When rock-salt MgSe in Fm-3m (-3% uniaxial strain along [111]) is calculated with GGA-PBEsol, the atomic volume is 19.9 Å^3/atom.
We ran LDA on Ag$_{2}$BaSiTe$_{4}$ in I222 and found that its atomic volume is 29.3 Å^3/atom.
When half-Heusler IrTiAs is calculated with OFR2, the atomic volume is 17.0 Å^3/atom.
We ran MACE-MPA-0 (machine-learned potential) on ordered GaP$_{0.6}$As$_{0.4}$ in Cm (at 1 GPa) and found that its atomic volume is 21.6 Å^3/atom.
We ran SevenNet-l3i5 (machine-learned potential) on InY$_{2}$O in R$\bar{3}$m and found that its atomic volume is 20.0 Å^3/atom.
We ran N12 on AlMoNb$_{2}$C$_{2}$ in P6$_{3}$mc and found that its atomic volume is 12.7 Å^3/atom.
When ZrScP in P4/nmm is calculated with r²SCAN, the atomic volume is 19.0 Å^3/atom.
When Al4Ga2Sb5As in R3 is calculated with r²SCAN, the atomic volume is 28.0 Å^3/atom.
When Zn$_{2}$Pb$_{2}$CdSe$_{5}$ in R3m is calculated with r²SCAN, the atomic volume is 29.7 Å^3/atom.
When Cu$_{2}$AuPtPd in Cm is calculated with LDA, the atomic volume is 13.6 Å^3/atom.
We ran GGA-PBEsol on AlZnSc$_{2}$ in P4/mmm ((110)-plane biaxial strain: +3%) and found that its atomic volume is 19.3 Å^3/atom.
When MgTiIrZn in F-43m is calculated with MS2, the atomic volume is 15.0 Å^3/atom.
We ran MACE-MPA-0 (machine-learned potential) on Sr2TlInBr5Cl in P1 and found that its atomic volume is 39.5 Å^3/atom.
We ran r2SCAN+rVV10 on Ni$_{4}$Pt$_{2}$FeMn in C222 and found that its atomic volume is 12.3 Å^3/atom.
We ran GGA-PBEsol on Al$_{2}$CuNaO$_{4}$ in R$\bar{3}$m (periodic 1/1 multilayer) and found that its atomic volume is 9.3 Å^3/atom.
When Co3NiSi8 in Pm-3m (+4.5% biaxial strain in the (110) plane) is calculated with HSE, the atomic volume is 13.0 Å^3/atom.